Computed values

DFT (r2SCAN) gives a Ga atom (bonded to 4 O; 3.93 Å from the defect) at an O vacancy holding one H (charge -1; as H on metal; the missing O was bonded to 1 In and 2 Zn; nearest metals Zn at 1.9 Å, In at 2.2 Å, Zn at 2.4 Å, Ga at 3.0 Å and Zn at 3.5 Å) in amorphous InGaZnO₄ (remark: such values missed their lab check; a learned potential made the glass; metals trap two of the electrons, and in HSE06 such forms are almost never as stable as charge +1; the sign means little, as η is near 1) a ⁷¹Ga NMR quadrupolar coupling parameter C_Q of -7.2 MHz and a quadrupolar asymmetry parameter η_Q of 0.94.